When a Zn atom (neighbours O at 1.92, 1.96 and 1.98 Å; H at 1.62 Å; nearest metal Zn at 2.74 Å; 1.62 Å from the defect) at interstitial H (charge -1; as H on metal; nearest metals Zn at 1.6 Å, Zn at 1.7 Å, Ga at 3.7 Å, In at 3.8 Å and Zn at 3.9 Å) in amorphous InGaZnO4 of low density (4.75 g/cm³) is calculated with LAK ΔSCF on r2SCAN geometries (remark: not checked against measurements; a learned potential made the glass; usually not the lowest form at this charge; includes a lasting rearrangement of the glass; without the cell's charged background, about 0.2 eV higher per unit of positive charge), the Zn 2p XPS binding energy shift vs. the mean over Zn atoms in the defect-free film is -0.28 eV.